Calculated properties

formula	space group	system	theory	remark	result
K$_3$Ag$_3$Sb$_2$	R$\bar{3}$m, No. 166	-	HLE16	-	⟨ε$_∞$⟩ 5.905; orientationally averaged refractive index in the long-wavelength limit 2.430
ordered Ba$_{0.5}$Sr$_{0.5}$SO$_4$	P$\bar{3}$m1, No. 164	-	DFT (r2SCAN)	-	⟨ε$_∞$⟩ 2.358; orientationally averaged refractive index in the long-wavelength limit 1.536; birefringence (n$_e$ − n$_o$) -0.010
Cd$_2$HgZn$_3$S$_6$	P3m1, No. 156	+2% biaxial strain in the (10-10) plane, other dimensions held	DFT (PBEsol)	doubtful	⟨ε$_∞$⟩ 7.026; orientationally averaged refractive index in the long-wavelength limit 2.651
YAgS2	C2	-	EV93	-	⟨ε$_∞$⟩ 6.743; orientationally averaged refractive index in the long-wavelength limit 2.597